Simulation summary

[PBEsol with a finer k-mesh on r2SCAN+rVV10 geometries] wurtzite Ga0.67Sc0.33N(0001) capacitor with short-circuited Mo(110) electrodes, 8-cation-plane film, ordering with zigzag chains of the rarer cation, bcc Mo electrodes strained to the film lattice, single-domain polarization (remark: the same calculation in HSE06 missed its lab check; the electrode is strained by up to 5.2%; an interface reacted): n-type SBH (polarization away from the interface) = 1.09 eV, n-type SBH (polarization into the interface) = 1.18 eV, hole barrier height for polarization directed away from the interface = 1.94 eV, hole Schottky barrier height with polarization pointing toward the interface = 1.85 eV
[HSE06 ΔSCF on r2SCAN geometries] amorphous In-Ga-Zn-O (In:Ga:Zn = 1:2:1), Ga atom (neighbours O at 1.81, 1.83 and 1.86 Å; H at 1.61 Å; nearest metal Ga at 2.82 Å; 1.61 Å from the defect) at an O vacancy holding two H (charge 0; as two H on metals; the missing O was bonded to 2 Ga and 1 Zn; nearest metals Zn at 1.7 Å, Ga at 1.9 Å, Ga at 2.1 Å, Ga at 3.1 Å and Zn at 3.3 Å) (remark: not checked against measurements; a learned potential made the glass): Ga 2p core-level binding energy shift relative to the Ga average in the defect-free film = -0.08 eV
[DFT-r2SCAN] •Al≡N3 center near the Si3N4 interface with polar Al0.25Ga0.75N surfaces, 0.7 Å into the Al0.25Ga0.75N from interface 1, the metal face, (0001), of Al0.25Ga0.75N against Si3N4, total charge 0, reaction: Al-H → bare Al + H on a nearby anion (remark: one path at one site in one model; only H's modes are counted; not checked against measurements): ZPE(TS) − ZPE(initial state), H isotope = -0.056 eV, zero-point correction to the forward migration or reaction barrier for ²H = -0.040 eV, ZPVE correction to the reverse reaction barrier with H = -0.131 eV, zero-point shift of the backward barrier, ²H = -0.092 eV, ΔZPE of reaction for H = 0.074 eV, reaction ZPE change, products minus reactants, with D = 0.053 eV
[ωB97M-V//ωB97X-D3(BJ)] gas-phase dissociation AsCl2(OiPr)⁺ → AsCl2 + OiPr⁺ (rearranged) (remark: not checked against measurements; the ion is at best metastable): dissociation energy (T = 0 K) = -0.96 eV
[a mean-field microkinetic model on optB88-vdW//rev-vdW-DF2 (worse than guessing on published processes)] thermal ALD of TiSi2 on Si-terminated C49-TiSi2(021) (axes a < c < b) from Ti(N(CH3)2)2Cl2, then SiH4, doses: 10 Pa for 2 s then 100 Pa for 10 s, with 5 s purges (remark: this model missed its lab check; growth from the precursor alone may be false; the model has no sink for the precursor's carbon, so any that stays limits growth; some by-products' volatility is assumed; no growth of TiSi2, with solid Si3N4 favoured; that may be false, as this functional puts deposition too far uphill): net Si atom uptake per ALD cycle at 100 °C = 0.00 atoms/nm², net Ti atom uptake per ALD cycle at 100 °C = 0.00 atoms/nm², net Si atom uptake per ALD cycle at 200 °C = 0.00 atoms/nm², net Ti atom uptake per ALD cycle at 200 °C = 0.00 atoms/nm²
[LAK on r2SCAN geometries] amorphous In-Ga-Zn-O (In:Ga:Zn = 1:1:2), O atom (bonded to 2 In and 1 Zn; 3.43 Å from the defect) at an O vacancy holding one H (charge -1; as H on metal; the missing O was bonded to 1 Ga and 2 Zn; nearest metals Zn at 1.6 Å, Ga at 1.7 Å, Zn at 2.1 Å, Zn at 3.2 Å and Ga at 3.3 Å) (remark: such values missed their lab check; a learned potential made the glass; it may ionize in a larger cell; metals trap two of the electrons, and in HSE06 such forms are almost never as stable as charge +1): ¹⁷O C_Q = 4.75 MHz
[HSE06 on r2SCAN geometries] gallium(III) antimonide in F-43m, #216, interstitial Cu at the core of the 30° Shockley partial dislocation with Sb core atoms, Burgers vector 1/6⟨112⟩, line along ⟨110⟩, glide plane (111), core structure: glide set, with its core atoms paired along the line, one defect per 17.3 Å of line (remark: not checked against measurements; an electronic state is unsure): equilibrium charge state q at the dislocation core for E_F = E_VBM + E_g/2 = -1 e, thermodynamically stable defect charge state in bulk, midgap Fermi level = 1 e, ε(+1/-1) − E_VBM in the bulk = 0.69 eV
[DFT-HSE06] 4H-SiC in P63mc, N on C's site next to N on C's site, in its lowest form at each charge (remark: not checked against measurements): P_min (q = 0), lowest principal value of the elastic dipole tensor P_ij (P > 0 for expansion) = -8.2 eV, intermediate eigenvalue of the elastic dipole tensor in charge state 0 (positive for lattice expansion) = -3.8 eV, maximum eigenvalue of the elastic dipole tensor P_ij for q = 0 (positive = expansive) = 8.9 eV
[PBE0-D3(BJ)//ωB97X-D3(BJ)] the gas-phase oxidative addition Pt(acac)2 + CH3OH → PtH(CH3O)(acac)2, acac: acetylacetonate (remark: the same calculation in ωB97M-V missed its lab check on activation energies): activation enthalpy at 298 K relative to the separated reactants on the singlet surface = 189.3 kJ mol⁻¹
[LAK on r2SCAN geometries] 4H-SiC (P63mc) with Te on 0.781% of the C sites (3.8×10²⁰ cm⁻³), periodic array of neutral dopants, site beside 4 Si (hexagonal), at the undoped r2SCAN lattice, site symmetry m, no spin-orbit coupling (remark: not checked against measurements; another form is close in energy, and other methods may prefer it): theoretical ⟨E_IB⟩ − E_V of the lowest gap impurity band = 0.15 eV, theoretical E_IB,bottom − E_V for the lowest impurity band in the gap = 0.00 eV, theoretical E_IB,top − E_VBM for the lowest in-gap impurity band = 0.34 eV, occupancy of the lowest-energy impurity band lying in the gap = 100 %, Te weight of the lowest impurity band in the band gap = 20 %, share on Te's neighbours of the lowest impurity band in the gap = 5 %
[B3LYP-D4/C-PCM] TS2 for Ge–O bond cleavage in Ge(OH)F2-OGe(OH)3 (GeO2 cluster model) by aqueous HF2⁻, 3 further explicit waters, etchant at 1 mol/L, associative path; at this point: Ge-F forms and H transfer: imaginary frequency (absolute value) = 72 cm^-1
[r2SCAN+rVV10 on rescaled r2SCAN geometries] AuAl2 in Fm-3m, interstitial S, most stable site, S takes a site of Au and pushes that atom out, S next to 4 Al, host Au displaced off the lattice sites, S taken from S2 gas (remark: not checked against measurements; the lowest interstitial has a host atom off its site, which may take a high barrier to reach; in the undisturbed crystal it would dissolve less, bind to vacancies more strongly and perhaps move faster): solution energy without ZPE correction = 0.89 eV, ZPE-corrected solution energy (ZPE from r2SCAN) = 0.90 eV
[DFT-r2SCAN] non-crystalline Ga-Zn oxide of metal composition Ga:Zn = 1:1, O atom (bonded to 2 Ga and 1 Zn; 3.22 Å from the defect) at an O vacancy holding two H (charge 0; as two H on metals; the missing O was bonded to 2 Ga and 1 Zn; nearest metals Ga at 1.8 Å, Zn at 2.0 Å, Zn at 3.0 Å, Zn at 3.1 Å and Ga at 3.2 Å) (remark: not checked against measurements; a learned potential made the glass; includes a lasting rearrangement of the glass; with the core hole its sign may differ): initial-state chemical shift of the O 1s binding energy from its mean in the defect-free film = 0.17 eV, initial-state oxygen 1s core-electron binding energy minus that of the same atom without the defect = 0.06 eV
[HSE06 on r2SCAN geometries] heavily thallium-doped Si3Ge (P-4m2) with 12.5% germanium-site substitution (1.5×10²¹ cm⁻³), ordered alloy, periodic dopants in charge state q = 0, undoped lattice parameters from r2SCAN, w/o SOC (remark: this method missed its lab check; the band is ill-defined at some k-points; the mass is rough, as the band is strongly mixed): optical effective mass of holes m*_opt = 0.380 m_0, bare plasma frequency ω_p = 2.34 eV
[DFT-r2SCAN] amorphous In-Ga-Zn-O (In:Ga:Zn = 1:3:2), O atom (bonded to 2 Ga and 1 Zn; 2.79 Å from the defect) at an O vacancy (charge +2; the missing O was bonded to 1 In and 2 Ga; nearest metals Ga at 2.4 Å, In at 2.5 Å, Ga at 2.5 Å, Zn at 2.9 Å and Zn at 3.3 Å) (remark: not checked against measurements; a learned potential made the glass; without the cell's charged background, about 0.2 eV higher per unit of positive charge; with the core hole its sign may differ): initial-state chemical shift of the O 1s binding energy from its mean in the defect-free film = 0.47 eV, initial-state oxygen 1s core-electron binding energy minus that of the same atom without the defect = 0.49 eV
[B3LYP-D4/C-PCM] oxidation in aqueous solution of the Si-Si bond in SiH2-Si on an edge of a ten-silicon-atom cage capped with H, mimicking a (100) face, by CH3C(O)OOH together with HF, 3 extra explicit H2O, preassociated etchant at 1 mol/L, multistep oxidation (remark: this method missed its lab check): increase in Gibbs energy at 25 °C across the pair of points setting the barrier in ωB97M-V = 122.4 kJ mol⁻¹